Simulation summary

RPBE predicts that Cd₃HgSTe₃ in #6 (+1% (100) biaxial strain, out-of-plane dimension fixed) has an energy difference ΔE with respect to the unstrained lattice of 1.878 meV atom⁻¹ and a mean biaxial stress (tension positive) of 0.830 GPa.

PET-OMAD-S (machine-learned potential) predicts that Ge₉Si₃Sn₄ in #156 (-1.5% strain applied along the [0001] axis) has an energy difference ΔE with respect to the unstrained lattice of 1.695 meV atom⁻¹ and a uniaxial stress σ (positive in tension) of -1.472 GPa.

GFN1-xTB (tight binding) gives GeSi₇ in #115 (biaxially strained by -2% in the (001) plane) an energy difference ΔE with respect to the unstrained lattice of 7.457 meV atom⁻¹ and a mean biaxial stress (tension positive) of -2.752 GPa.

MACE-MPA-0 (machine-learned potential) gives AgAuNi₂ in #25 (-3% strain applied along the [100] axis) an energy difference ΔE with respect to the unstrained lattice of 6.517 meV atom⁻¹ and a uniaxial stress σ (positive in tension) of -5.165 GPa.

r²SCAN predicts that Si2N2O in Cmc21 (+1% biaxial strain in the (100) plane) has an energy difference ΔE with respect to the unstrained lattice of 2.051 meV atom⁻¹ and a mean biaxial stress (tension positive) of 3.012 GPa.

PBE+D3(BJ) predicts that ClNZn₂ in #156 (biaxially strained by +2% in the (0001) plane) has an energy difference ΔE with respect to the unstrained lattice of 7.432 meV atom⁻¹ and a mean biaxial stress (tension positive) of 3.520 GPa.

PBEsol predicts that Ge₂O₆Sn in #5 (+2% (010) biaxial strain, out-of-plane dimension fixed) has an energy difference ΔE with respect to the unstrained lattice of 2.316 meV atom⁻¹ and a mean biaxial stress (tension positive) of 1.492 GPa.

MACE-MPA-0 (machine-learned potential) gives L12 GaPt₃ (+4.5% strain applied along the [001] axis) an energy difference ΔE with respect to the unstrained lattice of 11.35 meV atom⁻¹ and a uniaxial stress σ (positive in tension) of 5.455 GPa.

PBEsol predicts that double perovskite Cs2AgInF6 in Fm-3m (+1.5% uniaxial strain along [001]) has an energy difference ΔE with respect to the unstrained lattice of 0.772 meV atom⁻¹ and a uniaxial stress σ (positive in tension) of 0.536 GPa.

PET-OMat-S (machine-learned potential) predicts that Sn2S3Se in Imm2 (+1.5% biaxial strain in the (001) plane) has an energy difference ΔE with respect to the unstrained lattice of 2.065 meV atom⁻¹ and a mean biaxial stress (tension positive) of 0.843 GPa.

SevenNet-0 (machine-learned potential) gives Ge₂Si₂VW in #123 (biaxially strained by -2% in the (001) plane) an energy difference ΔE with respect to the unstrained lattice of 8.773 meV atom⁻¹ and a mean biaxial stress (tension positive) of -5.032 GPa.

PBE predicts that Br₂ClIIn₂Tl₂ in #99 (-3.6% strain applied along the [110] axis) has an energy difference ΔE with respect to the unstrained lattice of 3.268 meV atom⁻¹ and a uniaxial stress σ (positive in tension) of -0.827 GPa.

rSCAN predicts that PbSn₄Te₅ in #139 (biaxially strained by +2% in the (100) plane) has an energy difference ΔE with respect to the unstrained lattice of 6.879 meV atom⁻¹ and a mean biaxial stress (tension positive) of 1.624 GPa.

Stillinger-Weber (force field) predicts that HgTe₈Zn₇ in #6 (+3% (010) biaxial strain, out-of-plane dimension fixed) has an energy difference ΔE with respect to the unstrained lattice of 19.09 meV atom⁻¹ and a mean biaxial stress (tension positive) of 3.408 GPa.

PBEsol predicts that Ga₂InO₆Sc in #146 (-2% strain applied along the [11̄00] axis) has an energy difference ΔE with respect to the unstrained lattice of 3.191 meV atom⁻¹ and a uniaxial stress σ (positive in tension) of -4.565 GPa.

PET-OMat-S (machine-learned potential) predicts that Li₂O₃Sb₂Te₃ in #146 (-2% strain applied along the [0001] axis) has an energy difference ΔE with respect to the unstrained lattice of 1.826 meV atom⁻¹ and a uniaxial stress σ (positive in tension) of -0.996 GPa.

r²SCAN gives MgTe₃Zn₂ in #8 (+2% strain applied along the [100] axis) an energy difference ΔE with respect to the unstrained lattice of 2.025 meV atom⁻¹ and a uniaxial stress σ (positive in tension) of 1.071 GPa.

PET-OMat-S (machine-learned potential) predicts that AsMg₃P in #25 (+3% (001) biaxial strain, out-of-plane dimension fixed) has an energy difference ΔE with respect to the unstrained lattice of 14.94 meV atom⁻¹ and a mean biaxial stress (tension positive) of 3.211 GPa.

PET-OMAD-S (machine-learned potential) predicts that Co₇Mo₃Ti₃ in #160 (biaxially strained by -1.5% in the (112̄0) plane) has an energy difference ΔE with respect to the unstrained lattice of 7.267 meV atom⁻¹ and a mean biaxial stress (tension positive) of -6.469 GPa.

PBE predicts that ferroelectric sodium nitrite (+2% strain applied along the [010] axis) has an energy difference ΔE with respect to the unstrained lattice of 0.706 meV atom⁻¹ and a uniaxial stress σ (positive in tension) of 0.983 GPa.

PBEsol gives shandite-type Pb₂Pd₃S₂ (uniaxially strained by +2% along [112̄0], zero transverse strain) an energy difference ΔE with respect to the unstrained lattice of 1.967 meV atom⁻¹ and a uniaxial stress σ (positive in tension) of 1.618 GPa.

PET-MAD-S 1.6 (machine-learned potential) predicts that iron arsenide sulfide in #14 (shear strain of +2.25% between the [100] and [010] directions) has an energy difference ΔE with respect to the unstrained lattice of 2.672 meV atom⁻¹ and a shear stress σ_s of 2.694 GPa.

PBEsol gives C₂Ge₃Si₃ in #25 (biaxially strained by +3.6% in the (001) plane) (remark: doubtful) an energy difference ΔE with respect to the unstrained lattice of 21.43 meV atom⁻¹.

PET-MAD-S 1.6 (machine-learned potential) predicts that perovskite SrTaNO2 in I4/mcm (-2.4% biaxial strain in the (001) plane) has an energy difference ΔE with respect to the unstrained lattice of 17.06 meV atom⁻¹ and a mean biaxial stress (tension positive) of -9.140 GPa.